Relaxed structures from a DFT study of interstitial Mo in Ge4SeS3 (P-1)

They can include metastable forms and reference structures, such as a clean host or a free molecule. Learned potentials proposed many of the starting structures, and made any amorphous part.

A periodic cell (Ge32MoS24Se8, charge -3, atomic moments summing to 0.7 μB), relaxed in r2SCAN+rVV10 with forces of up to 0.16 eV/Å left:
65
Lattice="2.3529 -11.3034 -0.0003 -11.5463 -0.0593 -0.0006 -3.515 2.8268 -10.6645" pbc="T T T"
Mo -12.269 -3.136 -10.508
Ge -10.412 -4.956 -9.704
Ge -12.158 -6.898 -9.606
Ge -6.817 -7.488 -9.397
Ge -8.321 -1.795 -9.442
Ge -11.404 0.774 -9.367
Ge -5.813 1.141 -9.398
Ge -4.363 -4.775 -9.286
Ge -2.344 -1.738 -9.173
S -9.167 -7.955 -9.119
S -3.554 -7.856 -9.1
S -1.728 -4.758 -9.062
S -10.74 -1.874 -9.065
S -13.857 0.56 -9.074
S -8.19 0.617 -9.051
S -6.883 -5.096 -9.017
S -4.632 -2.259 -9.029
S -9.908 -4.982 -7.299
Se -0.551 -7.717 -7.102
Se -7.627 -2.184 -6.956
S -5.21 0.642 -7.043
Se -6.401 -7.849 -6.886
S -4.131 -5.06 -6.901
S -10.997 0.617 -6.914
Ge -3.883 -7.496 -6.754
Ge -9.61 -7.376 -6.849
Ge -7.554 -4.71 -6.761
Ge -1.731 -4.646 -6.662
Se -1.898 -2.09 -6.727
Ge -5.122 -1.757 -6.681
Ge -2.851 1.083 -6.725
Ge -10.903 -1.803 -6.643
Ge -8.62 0.945 -6.647
Ge -9.937 -9.477 -4.06
Ge -7.32 -6.759 -3.985
Ge -4.179 -9.462 -3.931
Ge -1.71 -6.723 -3.933
Se -10.617 -6.375 -3.902
Ge -5.198 -4.007 -3.911
Ge -11.035 -3.84 -3.92
Ge -8.895 -1.108 -3.927
S -7.511 -9.229 -3.829
Se -4.786 -6.457 -3.775
Ge -3.134 -1.153 -3.849
Se -6.383 -0.732 -3.758
S -1.774 -9.152 -3.732
Se -12.179 -0.688 -3.703
S -8.71 -3.497 -3.576
S -2.871 -3.531 -3.509
S 1.043 -9.068 -1.681
S -4.619 -9.296 -1.571
S -7.206 -6.675 -1.583
S -9.305 -0.673 -1.596
Ge -7.027 -9.491 -1.455
S -1.48 -6.408 -1.514
S -5.851 -3.54 -1.549
S 0.025 -3.336 -1.527
S -3.546 -0.67 -1.53
Ge -10.553 -6.701 -1.445
Ge -1.321 -9.523 -1.342
Ge -5.938 -1.161 -1.254
Ge -8.285 -3.743 -1.17
Ge -11.648 -0.97 -1.188
Ge -2.218 -4.083 -1.143
Ge -4.961 -6.964 -0.676

A periodic cell (Ge32MoS24Se8, charge +2), relaxed in r2SCAN+rVV10 with forces of up to 0.23 eV/Å left:
65
Lattice="2.3529 -11.3034 -0.0003 -11.5463 -0.0593 -0.0006 -3.515 2.8268 -10.6645" pbc="T T T"
Ge -13.731 -1.852 -9.782
Ge -5.987 1.249 -9.626
Ge -6.882 -7.39 -9.44
Ge -4.517 -4.787 -9.395
Ge -10.196 -4.7 -9.358
Ge -8.045 -1.703 -9.428
Ge -11.313 1.046 -9.402
Ge -1.199 -7.399 -9.342
S -4.553 -2.297 -9.195
S -13.762 0.574 -9.21
S -9.229 -7.868 -9.069
S -12.647 -5.115 -9.14
S -6.921 -4.986 -9.055
S -10.355 -2.249 -9.108
S -8.21 0.715 -9.056
S -3.543 -7.747 -9.049
S -5.238 0.685 -7.386
Se -1.751 -2.141 -7.09
Se -0.601 -7.804 -6.967
S -9.751 -5.061 -6.989
S -4.001 -4.939 -7.012
Se -7.568 -2.104 -6.976
S -10.992 0.591 -7.011
Se -6.402 -7.764 -6.913
Ge -5.097 -1.65 -6.798
Ge -2.895 0.989 -6.849
Ge -9.592 -7.47 -6.698
Ge -7.372 -4.652 -6.678
Ge -1.609 -4.631 -6.731
Ge -10.81 -1.815 -6.724
Ge -3.916 -7.329 -6.602
Ge -8.641 1.014 -6.627
Ge -3.035 -1.14 -4.35
Ge -7.689 -6.772 -3.989
Ge -9.974 -9.659 -3.89
Ge -4.277 -9.409 -3.94
Ge -1.926 -6.625 -3.916
Ge -11.1 -3.98 -3.867
Ge -5.201 -3.732 -3.874
Ge -9.064 -1.128 -3.901
Se -10.923 -6.522 -3.754
S -7.584 -9.204 -3.656
S -1.89 -9.03 -3.672
Se -5.152 -6.295 -3.732
S -8.709 -3.516 -3.666
Se -6.547 -0.638 -3.745
Se -12.245 -0.893 -3.49
S -2.871 -3.299 -3.388
S -3.629 -0.553 -1.891
S 1.119 -9.217 -1.559
S -4.715 -9.099 -1.567
S -8.055 -6.358 -1.624
S -5.799 -3.46 -1.575
S -2.345 -6.397 -1.451
S 0.161 -3.759 -1.465
S -9.301 -0.605 -1.434
Ge -7.098 -9.462 -1.298
Ge -1.3 -9.498 -1.339
Ge -10.426 -6.859 -1.286
Ge -8.173 -3.927 -1.345
Mo -1.773 -2.057 -1.315
Ge -5.926 -1.047 -1.293
Ge -4.777 -6.696 -1.242
Ge -2.088 -4.336 -0.475
Ge -11.292 -1.083 -0.363

A periodic cell (Ge32MoS24Se8, charge +2, atomic moments summing to 1.6 μB), relaxed in r2SCAN+rVV10:
65
Lattice="2.3529 -11.3034 -0.0003 -11.5463 -0.0593 -0.0006 -3.515 2.8268 -10.6645" pbc="T T T"
Ge -13.806 -1.819 -9.706
Ge -5.899 1.185 -9.485
Ge -6.887 -7.386 -9.442
Ge -10.223 -4.683 -9.35
Ge -4.534 -4.717 -9.375
Ge -8.061 -1.73 -9.424
Ge -11.376 1.053 -9.392
Ge -1.154 -7.363 -9.349
S -4.623 -2.22 -9.156
S -13.854 0.622 -9.191
S -9.243 -7.858 -9.066
S -3.509 -7.769 -9.087
S -12.662 -5.064 -9.124
S -6.931 -4.977 -9.053
S -10.394 -2.246 -9.102
S -8.195 0.7 -9.097
S -5.24 0.692 -7.16
Se -1.78 -2.11 -7.064
S -9.756 -5.054 -6.983
S -4.005 -4.949 -7.007
Se -7.576 -2.098 -6.952
S -10.997 0.602 -7.016
Se -6.388 -7.767 -6.934
Se -0.603 -7.776 -6.945
Ge -2.9 1.028 -6.759
Ge -9.594 -7.46 -6.693
Ge -7.38 -4.649 -6.675
Ge -1.62 -4.61 -6.726
Ge -10.823 -1.802 -6.73
Ge -5.107 -1.659 -6.731
Ge -8.634 1.014 -6.67
Ge -3.896 -7.342 -6.644
Ge -2.992 -1.172 -4.351
Ge -4.25 -9.451 -3.97
Ge -7.699 -6.758 -3.991
Ge -1.915 -6.676 -3.966
Ge -9.973 -9.636 -3.896
Ge -11.089 -4.009 -3.866
Ge -5.219 -3.75 -3.873
Ge -9.004 -1.15 -3.935
Se -10.911 -6.545 -3.763
S -7.591 -9.189 -3.675
S -1.866 -9.077 -3.694
Se -5.161 -6.307 -3.748
S -8.698 -3.531 -3.661
Se -6.502 -0.676 -3.723
Se -12.192 -0.907 -3.558
S -2.847 -3.336 -3.428
S -3.612 -0.541 -1.8
S 1.129 -9.221 -1.56
S -4.7 -9.123 -1.596
S -8.059 -6.355 -1.617
S -5.789 -3.488 -1.562
S -2.337 -6.472 -1.518
S 0.121 -3.782 -1.469
Mo -1.744 -2.005 -1.481
S -9.265 -0.584 -1.466
Ge -1.285 -9.466 -1.329
Ge -7.078 -9.448 -1.319
Ge -10.431 -6.851 -1.282
Ge -4.762 -6.732 -1.266
Ge -8.183 -3.931 -1.326
Ge -5.918 -1.087 -1.26
Ge -2.187 -4.371 -0.582
Ge -11.269 -1.006 -0.44

A periodic cell (Ge32MoS24Se8, charge +1, atomic moments summing to 0.9 μB), relaxed in r2SCAN+rVV10 with forces of up to 0.14 eV/Å left:
65
Lattice="2.3529 -11.3034 -0.0003 -11.5463 -0.0593 -0.0006 -3.515 2.8268 -10.6645" pbc="T T T"
Ge -6.949 -7.367 -9.457
Ge -1.148 -7.381 -9.471
Ge -4.584 -4.494 -9.371
Ge -7.99 -1.762 -9.404
Ge -2.241 -1.808 -9.426
Ge -11.435 1.03 -9.415
Ge -5.702 1.146 -9.356
Ge -10.289 -4.65 -9.346
S -3.554 -7.741 -9.202
S -13.817 0.552 -9.159
S -9.32 -7.85 -9.082
S -12.71 -5.053 -9.083
S -6.973 -4.938 -9.062
S -10.367 -2.227 -9.1
S -8.066 0.675 -9.085
S -4.628 -2.093 -9.021
Se -6.483 -7.735 -6.964
S -9.784 -5.02 -6.977
S -4.076 -4.943 -7.013
S -10.931 0.612 -7.048
Se -0.663 -7.827 -6.934
Ge -4.05 -7.281 -6.896
Se -1.749 -2.152 -6.936
Se -7.533 -2.084 -6.903
S -5.102 0.857 -6.919
Ge -2.649 0.949 -6.829
Ge -1.644 -4.671 -6.716
Ge -7.411 -4.622 -6.676
Ge -10.78 -1.796 -6.719
Ge -8.575 1.009 -6.739
Ge -9.646 -7.418 -6.644
Ge -5.032 -1.661 -6.602
Mo -2.638 -8.509 -5.296
Ge -5.093 -3.872 -4.057
Ge -10.156 -9.531 -3.983
Ge -7.628 -6.955 -3.988
Ge -11.043 -3.886 -3.996
Ge -8.932 -1.193 -3.957
Ge -3.237 -0.898 -3.903
S -1.101 -9.735 -3.832
Ge -4.463 -9.435 -3.823
S -6.922 -9.315 -3.751
Ge -2.063 -6.52 -3.82
S -2.659 -4.102 -3.812
Se -12.239 -0.749 -3.81
Se -11.098 -6.399 -3.743
Se -5.236 -6.342 -3.658
S -8.645 -3.6 -3.708
Se -6.473 -0.611 -3.746
S -5.695 -3.469 -1.705
S 1.308 -9.173 -1.578
S -8.095 -6.431 -1.635
S 0.029 -3.501 -1.629
S -9.294 -0.784 -1.588
S -4.549 -9.162 -1.473
S -2.314 -6.442 -1.483
S -3.485 -0.746 -1.508
Ge -8.098 -3.983 -1.388
Ge -2.351 -3.978 -1.376
Ge -6.963 -9.657 -1.326
Ge -1.097 -9.62 -1.328
Ge -0.147 -1.087 -1.308
Ge -10.442 -6.801 -1.235
Ge -5.884 -1.105 -1.238
Ge -4.717 -6.741 -1.128

A periodic cell (Ge32MoS24Se8), relaxed in r2SCAN+rVV10 with forces of up to 0.18 eV/Å left:
65
Lattice="2.3529 -11.3034 -0.0003 -11.5463 -0.0593 -0.0006 -3.515 2.8268 -10.6645" pbc="T T T"
Ge -6.935 -7.372 -9.466
Ge -1.163 -7.391 -9.492
Ge -10.294 -4.661 -9.351
Ge -4.577 -4.521 -9.373
Ge -7.994 -1.754 -9.413
Ge -2.227 -1.815 -9.434
Ge -11.426 1.011 -9.422
Ge -5.699 1.149 -9.357
S -3.538 -7.756 -9.16
S -13.794 0.533 -9.177
S -9.305 -7.862 -9.102
S -12.711 -5.056 -9.083
S -6.972 -4.94 -9.061
S -10.368 -2.232 -9.098
S -8.072 0.68 -9.084
S -4.614 -2.113 -9.037
S -10.921 0.608 -7.051
Se -0.622 -7.868 -6.989
Se -6.482 -7.736 -6.968
S -9.781 -5.041 -6.982
S -4.071 -4.945 -7.009
S -5.08 0.827 -6.956
Se -1.739 -2.174 -6.94
Se -7.524 -2.091 -6.911
Ge -4.039 -7.282 -6.788
Ge -2.681 0.951 -6.821
Ge -9.627 -7.452 -6.665
Ge -1.638 -4.695 -6.711
Ge -7.408 -4.631 -6.677
Ge -10.776 -1.797 -6.712
Ge -8.563 1.014 -6.73
Ge -5.013 -1.666 -6.624
Mo -2.575 -8.52 -5.312
Ge -10.164 -9.526 -3.985
Ge -7.677 -6.939 -3.958
Ge -11.046 -3.899 -3.99
Ge -5.142 -3.82 -4.013
Ge -8.904 -1.188 -3.954
Ge -4.381 -9.326 -3.879
Ge -2.159 -6.578 -3.853
Ge -3.232 -0.87 -3.903
S -1.068 -9.738 -3.815
S -6.888 -9.287 -3.759
S -2.696 -4.115 -3.819
Se -12.231 -0.744 -3.8
Se -11.128 -6.397 -3.731
S -8.644 -3.603 -3.693
Se -6.47 -0.58 -3.726
Se -5.328 -6.263 -3.629
S -5.705 -3.458 -1.657
S 1.301 -9.169 -1.571
S -8.128 -6.429 -1.604
S 0.027 -3.508 -1.628
S -9.278 -0.772 -1.59
S -4.545 -9.148 -1.488
S -2.339 -6.433 -1.492
S -3.483 -0.753 -1.499
Ge -6.952 -9.637 -1.353
Ge -8.113 -3.979 -1.37
Ge -2.361 -3.982 -1.4
Ge -1.107 -9.625 -1.323
Ge -11.673 -1.148 -1.308
Ge -10.482 -6.8 -1.243
Ge -5.887 -1.083 -1.244
Ge -4.73 -6.739 -1.134

A periodic cell (Ge32MoS24Se8, charge -1, atomic moments summing to 0.9 μB), relaxed in r2SCAN+rVV10 with forces of up to 0.12 eV/Å left:
65
Lattice="2.3529 -11.3034 -0.0003 -11.5463 -0.0593 -0.0006 -3.515 2.8268 -10.6645" pbc="T T T"
Mo -12.232 -3.206 -10.517
Ge -10.265 -4.859 -9.886
Ge -1.224 -7.2 -9.516
Ge -8.219 -1.796 -9.468
Ge -6.857 -7.46 -9.43
Ge -5.776 1.036 -9.387
Ge -4.433 -4.754 -9.275
Ge -11.399 0.852 -9.348
S -9.218 -7.951 -9.178
Ge -2.345 -1.769 -9.158
S -3.532 -7.871 -9.083
S -10.63 -2.041 -9.072
S -13.843 0.521 -9.082
S -6.906 -5.071 -9.032
S -1.684 -4.857 -9.035
S -4.625 -2.266 -9.016
S -8.14 0.621 -9.049
S -9.952 -5.042 -7.389
Se -0.629 -7.766 -7.047
Se -7.651 -2.193 -6.952
S -5.202 0.617 -7.028
Se -6.412 -7.86 -6.912
Ge -9.674 -7.391 -6.894
S -4.165 -5.032 -6.886
S -10.97 0.572 -6.902
Ge -7.621 -4.732 -6.774
Se -1.867 -2.121 -6.732
Ge -10.874 -1.833 -6.652
Ge -2.844 1.033 -6.708
Ge -3.93 -7.438 -6.636
Ge -1.759 -4.67 -6.633
Ge -5.147 -1.79 -6.646
Ge -8.592 0.93 -6.639
Ge -7.349 -6.772 -4.066
Ge -9.911 -9.468 -4.018
Ge -4.13 -9.479 -3.969
Ge -1.672 -6.73 -3.956
Se -10.594 -6.352 -3.909
Ge -5.206 -3.96 -3.901
Ge -11.02 -3.804 -3.896
Ge -8.891 -1.053 -3.876
S -7.505 -9.196 -3.753
Se -4.797 -6.446 -3.819
Ge -3.116 -1.136 -3.846
S -1.73 -9.152 -3.709
Se -12.157 -0.683 -3.696
Se -6.378 -0.72 -3.737
S -2.867 -3.521 -3.524
S -8.706 -3.448 -3.501
S -4.598 -9.216 -1.6
S 1.076 -9.029 -1.613
S -7.195 -6.517 -1.636
Ge 0.957 -6.612 -1.463
S -1.469 -6.403 -1.526
S -5.833 -3.523 -1.53
S 0.031 -3.338 -1.512
S -3.515 -0.681 -1.521
S -9.308 -0.591 -1.51
Ge -6.965 -9.444 -1.391
Ge -1.301 -9.537 -1.316
Ge -2.231 -4.07 -1.173
Ge -5.9 -1.15 -1.239
Ge -11.662 -0.984 -1.206
Ge -8.271 -3.634 -1.119
Ge -4.854 -6.813 -0.983

A periodic cell (Ge32MoS24Se8, charge -2), relaxed in r2SCAN+rVV10 with forces of up to 0.26 eV/Å left:
65
Lattice="2.3529 -11.3034 -0.0003 -11.5463 -0.0593 -0.0006 -3.515 2.8268 -10.6645" pbc="T T T"
Ge -8.371 -1.793 -10.417
Ge -5.714 1.509 -10.44
Ge -1.064 -7.35 -9.379
Ge -4.606 -4.529 -9.417
Ge -2.32 -1.673 -9.403
Ge -6.606 -7.847 -9.326
Ge -10.282 -4.629 -9.343
Mo -6.532 -0.552 -9.346
S -3.447 -7.718 -9.154
Ge -11.337 0.838 -9.198
S -9.072 -8.039 -9.065
S -12.667 -5.013 -9.06
S -6.907 -4.964 -9.137
S -10.409 -2.249 -9.082
S -13.909 0.635 -9.057
S -4.655 -2.124 -8.894
S -8.498 0.987 -8.916
S -5.309 0.552 -7.182
Se -7.51 -1.947 -7.134
S -9.703 -5.05 -7.022
S -3.96 -5.012 -7.012
Se -0.559 -7.771 -6.908
Ge -7.328 -4.505 -6.854
Se -1.746 -2.137 -6.887
Se -6.373 -7.647 -6.78
S -11.073 0.581 -6.806
Ge -2.976 0.967 -6.769
Ge -9.54 -7.467 -6.742
Ge -3.837 -7.408 -6.725
Ge -1.617 -4.647 -6.694
Ge -10.769 -1.818 -6.671
Ge -8.636 1.044 -6.577
Ge -5.115 -1.699 -6.412
Ge -4.087 -9.563 -4.009
Ge -8.777 -1.159 -3.961
Ge -9.821 -9.568 -3.906
Ge -7.614 -6.849 -3.854
Ge -1.943 -6.682 -3.878
Ge -11.136 -3.85 -3.897
Se -6.207 -0.829 -3.856
Ge -5.349 -3.878 -3.776
Ge -3.066 -1.085 -3.832
S -1.708 -9.074 -3.677
Se -10.985 -6.37 -3.678
S -8.755 -3.584 -3.678
S -7.446 -9.247 -3.545
Se -5.146 -6.379 -3.51
Se -12.103 -0.769 -3.55
S -2.999 -3.452 -3.269
S -4.38 -9.565 -1.638
S 1.194 -9.114 -1.56
S -8.756 -0.888 -1.588
S -3.596 -0.437 -1.571
S -8.085 -6.384 -1.523
S -2.313 -6.279 -1.456
S -6.032 -3.413 -1.502
S -0.036 -3.429 -1.486
Ge -1.23 -9.356 -1.299
Ge -8.362 -3.955 -1.28
Ge -6.285 -0.724 -1.265
Ge -6.738 -9.826 -1.22
Ge -10.438 -6.785 -1.178
Ge -4.679 -6.873 -0.955
Ge -2.301 -3.96 -0.971
Ge -11.541 -1.049 -1.031

A periodic cell (Ge32MoS24Se8, charge -4), relaxed in r2SCAN+rVV10 with forces of up to 0.14 eV/Å left:
65
Lattice="2.3529 -11.3034 -0.0003 -11.5463 -0.0593 -0.0006 -3.515 2.8268 -10.6645" pbc="T T T"
Ge -10.165 -4.815 -9.6
Ge -1.272 -7.667 -9.425
Ge -6.78 -7.467 -9.382
Ge -13.673 -2.037 -9.364
Ge -8.102 -1.709 -9.426
Ge -11.41 0.929 -9.354
Ge -5.113 1.538 -9.448
Ge -4.263 -4.684 -9.294
S -9.196 -7.968 -9.128
S -6.846 -5.098 -9.064
S -10.467 -2.285 -9.129
S -4.57 -2.192 -9.133
S -8.136 0.616 -9.126
S -3.763 -7.562 -9.035
S -1.755 -4.441 -8.952
S -13.734 0.604 -9.01
S -9.794 -5.084 -7.217
S -5.042 0.751 -7.084
Se -7.511 -2.201 -6.953
S -10.906 0.538 -7.003
Se -6.472 -7.872 -6.88
Se -0.649 -7.676 -6.941
Ge -9.684 -7.444 -6.81
S -4.165 -4.91 -6.815
Ge -7.399 -4.767 -6.788
Se -1.823 -2.002 -6.804
Ge -10.814 -1.859 -6.768
Ge -4.973 -1.685 -6.841
Ge -8.514 0.883 -6.822
Ge -2.697 1.085 -6.706
Ge -4.001 -7.32 -6.602
Ge -1.733 -4.598 -6.6
Ge -9.929 -9.545 -4.114
Ge -10.912 -4.021 -3.989
Ge -5.294 -3.939 -3.98
Ge -8.771 -1.311 -4.023
Ge -3.133 -1.089 -3.958
Ge -4.232 -9.449 -3.909
Ge -7.588 -6.821 -3.907
S -7.561 -9.264 -3.797
Ge -1.855 -6.634 -3.831
Se -5.067 -6.429 -3.78
Se -12.15 -0.772 -3.797
Se -10.751 -6.5 -3.682
Se -6.342 -0.715 -3.719
S -1.87 -9.077 -3.617
S -8.578 -3.666 -3.585
S -2.942 -3.469 -3.637
S 1.066 -9.239 -1.675
S 0.043 -3.513 -1.657
S -2.197 -6.253 -1.562
S -5.717 -3.574 -1.554
S -9.221 -0.822 -1.647
S -3.52 -0.669 -1.583
S -4.815 -9.222 -1.533
S -7.611 -6.639 -1.46
Ge -7.14 -9.783 -1.449
Ge -1.304 -9.56 -1.263
Ge -2.353 -3.941 -1.263
Ge -11.602 -1.215 -1.344
Ge -5.857 -1.177 -1.182
Ge 0.879 -6.976 -1.05
Ge -8.035 -4.218 -1.089
Ge -4.989 -6.861 -0.837
Mo -8.703 -8.481 -0.097

A periodic cell (Ge32MoS24Se8, charge -4), relaxed in r2SCAN+rVV10:
65
Lattice="2.3529 -11.3034 -0.0003 -11.5463 -0.0593 -0.0006 -3.515 2.8268 -10.6645" pbc="T T T"
Mo -11.885 -6.103 -10.584
Ge -9.995 -4.84 -9.622
Ge -1.185 -8.152 -9.46
Ge -8.108 -1.615 -9.498
Ge -5.453 1.469 -9.48
Ge -6.813 -7.651 -9.365
S -9.937 -7.21 -9.414
Ge -13.611 -2.362 -9.413
Ge -4.395 -4.755 -9.32
S -4.49 -2.27 -9.173
S -10.444 -2.166 -9.161
Ge -11.057 1.314 -9.246
S -4.227 -7.717 -9.052
S -6.871 -5.049 -9.057
S -8.352 0.675 -9.079
S -13.68 1.094 -9.052
S -1.67 -4.666 -9.007
S -5.079 0.699 -7.16
S -9.916 -4.862 -7.149
Ge -9.949 -7.284 -7.015
Se -7.481 -2.1 -7.033
S -10.96 0.519 -6.967
Se -0.94 -7.597 -6.91
S -4.227 -4.953 -6.877
Se -1.776 -2.016 -6.863
Ge -4.925 -1.706 -6.868
Se -6.767 -7.782 -6.825
Ge -10.797 -1.84 -6.752
Ge -4.203 -7.383 -6.659
Ge -8.616 0.976 -6.711
Ge -2.754 1.191 -6.737
Ge -7.577 -4.626 -6.642
Ge -1.8 -4.639 -6.622
Ge -8.698 -1.344 -4.227
Ge -10.944 -3.929 -4.109
Ge -9.827 -9.545 -4.013
Ge -3.048 -1.124 -3.96
Ge -4.093 -9.489 -3.93
Ge -1.866 -6.649 -3.854
Se -10.812 -6.455 -3.869
S -8.61 -3.658 -3.886
S -7.431 -9.292 -3.836
Ge -5.368 -3.96 -3.81
Se -12.053 -0.766 -3.753
Se -6.219 -0.758 -3.836
Ge -7.569 -6.836 -3.746
S -1.717 -9.098 -3.641
S -2.956 -3.494 -3.604
Se -5.101 -6.407 -3.535
S -9.036 -0.957 -1.795
S 0.159 -3.539 -1.7
Ge -6.93 -9.911 -1.602
S -4.604 -9.351 -1.571
S 1.231 -9.102 -1.589
S -3.401 -0.6 -1.614
S -1.923 -6.297 -1.537
S -8.054 -6.775 -1.4
Ge -10.393 -6.7 -1.354
S -5.727 -3.432 -1.414
Ge -1.2 -9.496 -1.297
Ge -11.375 -1.245 -1.333
Ge -5.779 -1.069 -1.296
Ge -2.198 -3.964 -1.244
Ge -4.472 -7.015 -0.407
Ge -7.976 -3.598 -0.182

A periodic cell (Ge32MoS24Se8, charge -1, atomic moments summing to 0.8 μB), relaxed in r2SCAN+rVV10 with forces of up to 0.15 eV/Å left:
65
Lattice="2.3529 -11.3034 -0.0003 -11.5463 -0.0593 -0.0006 -3.515 2.8268 -10.6645" pbc="T T T"
Ge -8.372 -1.82 -10.367
Ge -5.786 1.561 -10.417
Ge -12.589 -7.409 -9.394
Ge -4.596 -4.529 -9.426
Ge -2.305 -1.671 -9.388
Ge -6.632 -7.78 -9.301
Ge -10.265 -4.654 -9.332
Mo -6.489 -0.54 -9.329
S -3.438 -7.697 -9.175
Ge -11.338 0.856 -9.205
S -9.079 -8.022 -9.061
S -12.655 -5.019 -9.064
S -6.904 -4.96 -9.141
S -10.383 -2.255 -9.1
S -13.909 0.637 -9.066
S -4.64 -2.116 -8.881
S -8.487 1.001 -8.92
Se -7.51 -1.931 -7.176
S -5.325 0.565 -7.188
S -9.696 -5.045 -7.005
S -3.953 -5.006 -7.025
Se -0.561 -7.776 -6.923
Ge -7.321 -4.507 -6.858
Se -1.721 -2.136 -6.89
Se -6.375 -7.626 -6.774
S -11.071 0.597 -6.813
Ge -2.978 0.966 -6.777
Ge -9.545 -7.465 -6.733
Ge -3.835 -7.399 -6.722
Ge -1.608 -4.649 -6.698
Ge -10.752 -1.789 -6.66
Ge -8.634 1.058 -6.588
Ge -5.144 -1.677 -6.398
Ge -4.093 -9.559 -4.005
Ge -9.815 -9.572 -3.911
Ge -7.619 -6.838 -3.862
Ge -1.938 -6.71 -3.892
Ge -11.136 -3.881 -3.905
Ge -8.821 -1.163 -3.948
Ge -5.349 -3.88 -3.778
Ge -3.04 -1.11 -3.826
Se -6.254 -0.827 -3.842
S -1.703 -9.1 -3.68
Se -10.985 -6.389 -3.669
S -8.757 -3.581 -3.664
S -7.44 -9.237 -3.555
Se -12.083 -0.786 -3.554
Se -5.144 -6.374 -3.524
S -2.984 -3.473 -3.286
S -4.372 -9.555 -1.63
S 1.194 -9.132 -1.564
S -8.866 -0.865 -1.568
S -8.073 -6.386 -1.526
S -2.328 -6.296 -1.456
S -0.032 -3.482 -1.472
S -6.005 -3.415 -1.49
S -3.623 -0.456 -1.544
Ge -1.224 -9.348 -1.3
Ge -8.34 -3.967 -1.274
Ge -6.304 -0.744 -1.271
Ge -6.731 -9.771 -1.226
Ge -10.424 -6.802 -1.169
Ge -4.686 -6.872 -0.979
Ge -2.288 -3.988 -1.017
Ge -11.553 -1.11 -1.029

A periodic cell (Ge32MoS24Se8, charge -3, atomic moments summing to 0.8 μB), relaxed in r2SCAN+rVV10 with forces of up to 0.12 eV/Å left:
65
Lattice="2.3529 -11.3034 -0.0003 -11.5463 -0.0593 -0.0006 -3.515 2.8268 -10.6645" pbc="T T T"
Ge -10.17 -4.748 -9.467
Ge -1.189 -7.651 -9.424
Ge -6.806 -7.437 -9.381
Ge -13.662 -2.039 -9.353
Ge -8.044 -1.711 -9.421
Ge -5.029 1.533 -9.447
Ge -4.296 -4.667 -9.276
Ge -11.394 0.925 -9.343
S -9.19 -7.962 -9.112
S -3.685 -7.566 -9.083
S -6.911 -5.076 -9.051
S -10.416 -2.296 -9.112
S -4.564 -2.198 -9.118
S -8.102 0.614 -9.138
S -1.762 -4.449 -8.956
S -13.716 0.581 -8.998
S -9.824 -5.078 -7.125
S -5.018 0.738 -7.07
S -10.883 0.531 -6.998
Se -6.42 -7.884 -6.901
Se -0.63 -7.688 -6.932
Se -7.495 -2.199 -6.942
Ge -9.67 -7.453 -6.789
S -4.162 -4.939 -6.805
Ge -7.393 -4.761 -6.766
Se -1.799 -2.012 -6.795
Ge -4.957 -1.693 -6.822
Ge -8.482 0.876 -6.833
Ge -3.936 -7.356 -6.692
Ge -10.789 -1.863 -6.743
Ge -2.675 1.067 -6.692
Ge -1.731 -4.604 -6.599
Ge -9.934 -9.568 -4.085
Ge -4.188 -9.524 -3.984
Ge -7.653 -6.831 -3.975
Ge -5.319 -3.886 -3.971
Ge -8.767 -1.307 -4.016
Ge -3.139 -1.074 -3.953
Ge -10.979 -4.003 -3.949
S -7.556 -9.27 -3.828
Ge -1.907 -6.678 -3.843
Se -5.121 -6.416 -3.781
Se -12.147 -0.783 -3.79
Se -6.322 -0.757 -3.699
S -1.845 -9.105 -3.61
Se -10.855 -6.484 -3.602
S -8.622 -3.672 -3.57
S -2.963 -3.462 -3.633
S 1.096 -9.255 -1.631
S -4.776 -9.209 -1.62
S -5.729 -3.589 -1.559
S -0.011 -3.525 -1.62
S -9.227 -0.795 -1.645
S -3.497 -0.68 -1.568
Ge -7.093 -9.749 -1.508
S -7.693 -6.604 -1.54
S -2.388 -6.272 -1.54
Ge -11.62 -1.207 -1.336
Ge -1.298 -9.576 -1.233
Ge -4.994 -6.79 -1.162
Ge -2.431 -3.906 -1.248
Ge -8.078 -4.201 -1.131
Ge -5.827 -1.186 -1.14
Ge 0.832 -6.992 -1.008
Mo -8.622 -8.42 -0.114
